Computed values

HSE gives ZnSbAs (space group P41212) a calculated least direct gap of 1.38 eV.
Boltzmann equation in the hybrid HSE06 predicts that BeSiN2 (space group P-4m2) (temperature: 300) has a mean lattice thermal conductivity in HSE06 at 300 K of 284.0 W/(m K), a lattice thermal conductivity in its worst direction at 300 K by the Boltzmann equation in HSE06 of 182.16 W/(m K), a ratio of the best direction's lattice thermal conductivity to the worst's at 300 K by the Boltzmann equation in HSE06 of 1.84, a mean width of the phonons, as a share of their frequency, at 300 K by the Boltzmann equation in HSE06 of 0.13 % and a share of the lattice thermal conductivity that is tunnelling between modes at 300 K by the Boltzmann equation in HSE06 of 0.03 %.
AMSET without the carriers' screening of phonons (r2SCAN's bands fitted to HSE06's, with spin-orbit coupling) gives SrGe2As2 (space group P42mc) (temperature: 300, bands: hse06, carriers: holes, doping: 19) a Seebeck coefficient with 10¹⁹ holes per cm³ at 300 K by AMSET of 149 μV/K, a peak power factor with holes at 300 K by AMSET of 3.7 μW/(cm K²), a peak power factor with holes at 300 K by AMSET along the best axis of 3.7 μW/(cm K²), a ratio of the best axis's peak power factor with holes at 300 K by AMSET to the worst axis's at that doping of 1.0 and a peak figure of merit with holes at 300 K for an assumed lattice of 0.10.
r2SCAN+rVV10 predicts that tetragonal scheelite BiVO4 has a density of 7.12 g/cm³, an energy above competing phases of -77 meV/atom and a cohesive energy of 5.30 eV/atom. Measurements on BiVO4 (pucherite, Pbcn) find a density of 6.57 g/cm³ (calculated from X-ray cell).
r2SCAN, from the optical spectrum predicts that Sr3YO4 (space group Pm-3m) has a plasma energy of the free electrons of 3.79 eV.
r²SCAN gives NaCa2Ga2N2F (space group I4/mmm) (species: N2) an energy to give off N2 of 2.38 eV per molecule and a mass that the first step gives off as N2 of 7.3 %.
HSEsol gives CsVWO6 (space group Cc) a calculated least direct gap of 4.27 eV and a density of 6.00 g/cm³.
r²SCAN gives TiCu3Si2 (space group P4/nmm) a net magnetic moment of 0.00 μB per atom.
r²SCAN predicts that ScGe (space group Pnma) (spin-orbit: if heavy) has a resistivity at 300 K of a square wire 8 nm wide in r2SCAN, with any correction for spin-orbit coupling of 15.4 μΩ cm.
r²SCAN predicts that ScNbB4 (space group Immm) has a resistivity at 300 K of 8.0 μΩ cm.
HSE gives LaSc2IrTe6 (space group Cmc21) a calculated least direct gap of 1.74 eV, a density of 6.01 g/cm³ and an energy above competing phases of 89 meV/atom.
r²SCAN predicts that the (001) surface of Hf2Nb9Tc (space group Pmma) has a surface energy of 1.99 J/m².
AMSET without the carriers' screening of phonons (r2SCAN's bands fitted to HSE06's, with spin-orbit coupling) predicts that Ba2Pb3O8 (space group C2/m) (temperature: 900, bands: hse06, carriers: electrons, doping: 19) has a Seebeck coefficient with 10¹⁹ electrons per cm³ at 900 K by AMSET of -320 μV/K, a peak power factor with electrons at 900 K by AMSET of 2.4 μW/(cm K²), a peak power factor with electrons at 900 K by AMSET along the best axis of 3.1 μW/(cm K²), a ratio of the best axis's peak power factor with electrons at 900 K by AMSET to the worst axis's at that doping of 2.0 and a peak figure of merit with electrons at 900 K for an assumed lattice of 0.18.
r²SCAN predicts that the (112) surface of ThCu2Si2 (space group I4/mmm) has a work function of 4.32 eV.
HSE predicts that FeGeSi30 (space group P1) has a calculated band gap of 1.22 eV.
HSE gives PdPt7S8 (space group P-4) a net magnetic moment of 0.00 μB per atom.
r2SCAN+rVV10 predicts that K4AuI3 (space group Cmmm) has a largest acousto-optic figure of merit for longitudinal sound of 26.90 10⁻¹⁵ s³/kg, a largest Brillouin figure n⁷p²/ρv of 204.5 10⁻⁹ m² s/kg, a change of the mean refractive index with pressure of 35.77 10⁻³ per GPa and a largest stress-optic coefficient of 9.70 per TPa.
r2SCAN, of the electrons alone, at long wavelengths predicts that CuCo4InSe8 (space group F-43m) has a birefringence of 0.000 and a refractive index of 4.113.
r²SCAN predicts that LuHfInN (space group P63mc) has a phonon-limited resistivity at 300 K along the best direction in r2SCAN of 10.44 μΩ cm, a ratio of the highest to the lowest resistivity by direction in r2SCAN of 15.08, a phonon-limited resistivity at 77 K by Ziman's formula in r2SCAN of 2.18 μΩ cm, a rise of the phonon-limited resistivity with temperature at 300 K in r2SCAN of 0.392 % per K, a Drude lifetime of the electrons at 300 K in r2SCAN of 20.4 fs and a plasma energy in r2SCAN of 3.98 eV.
r2SCAN+rVV10 predicts that KLuPt2 (space group R-3m) has a net magnetic moment of 0.00 μB per atom.
G0W0 with spin-orbit coupling gives LiBiS2 (space group Pnma) a calculated band gap of 2.22 eV.
r²SCAN predicts that CdBi2O (space group P2/m) has a volume of 24.4 Å³ per atom.
HSE06 with spin-orbit coupling where it matters, over all directions gives InAsSe3 (space group R3m) a mean electron effective mass of 0.21 electron masses.
r2SCAN+rVV10 predicts that SbAs3 (space group R3) has a net magnetic moment of 0.00 μB per atom.